Ge at the Al position (GeAl) in AlCu4Sc in F-43m, #216 (1 out of 4) was studied in HSE06, where its density of states within about 0.4 eV of the Fermi level equals 0.226 states/eV per atom.
Within AM05, Mo at the vanadium position (Mo_V) in A15 SnV3 in Pm-3n, #223 (dopant: Mo, 16.7%) is found to have a density of states within about 0.4 eV of the Fermi level of 1.196 states/eV per atom.
Within r2SCAN, a neutral Hf vacancy (next to 1 C and 3 N) in Hf2CN in R3m (28-atom cell) is found to have a density of states within about 0.4 eV of the Fermi level of 0.222 states/eV per atom.
A neutral La monovacancy (VLa) in LaMg2Zn4 in I4/mmm, #139 (28-atom host supercell) was studied in HSE06, where its density of states within about 0.4 eV of the Fermi level equals 0.265 states/eV per atom.
Within LDA, La substituting for Sr in SrPt2In2 in P21/m (25% La) is found to have a density of states within about 0.4 eV of the Fermi level of 0.500 states/eV per atom.
Within BEEF-vdW, a neutral Gd monovacancy (VGd) (20-fold site) in BCo4Gd in P6/mmm, #191 (36-atom host supercell) is found to have a density of states within about 0.4 eV of the Fermi level of 1.088 states/eV per atom, a spin polarisation near the Fermi level of -51.42 %, a net spin moment of the cell of 57.28 μB and a largest spin moment on one atom of 6.669 μB.
Ti2MoP2 in P4/mbm was studied in LDA, where its density of states within about 0.4 eV of the Fermi level equals 0.601 states/eV per atom.
Within SCAN+rVV10, Ge at the Ga position (GeGa) (14-fold site) in Ga3NbTi4 in I4/mmm, #139 (1 out of 12) is found to have a density of states within about 0.4 eV of the Fermi level of 0.618 states/eV per atom.
Within r2SCAN, neutral interstitial N (N_i) in CaLa4Te5 in I4/m, #87 (30-atom host supercell) is found to have a density of states within about 0.4 eV of the Fermi level of 0.504 states/eV per atom.
Within mBEEF, TaNbIn in I4mm is found to have a density of states within about 0.4 eV of the Fermi level of 0.780 states/eV per atom.
Within PBEsol, Si at the Bi position (SiBi) in BiIn in P4/nmm, #129 (dopant: Si, 12.5%) is found to have a density of states within about 0.4 eV of the Fermi level of 0.430 states/eV per atom.
Si at the Mo position (SiMo) in As2Mo in C2/m, #12 (1 out of 12) was studied in PBEsol, where its density of states within about 0.4 eV of the Fermi level equals 0.429 states/eV per atom.
Within r2SCAN-L, Si substituting for As (next to 6 Ti) in TiNbCAs in P-6m2 (1 in 8) is found to have a density of states within about 0.4 eV of the Fermi level of 0.390 states/eV per atom.
BiInOSc4 in P21/m, #11 was studied in r2SCAN, where its density of states within about 0.4 eV of the Fermi level equals 0.768 states/eV per atom.
Within r2SCAN, a neutral Au monovacancy (VAu) in Au2SnTi in P4/mmm, #123 (32-atom host supercell) is found to have a density of states within about 0.4 eV of the Fermi level of 0.688 states/eV per atom.
Within r2SCAN, Mn at the Fe position (MnFe) in FeNi2W in P4/mmm, #123 (dopant: Mn, 25%) is found to have a density of states within about 0.4 eV of the Fermi level of 0.778 states/eV per atom.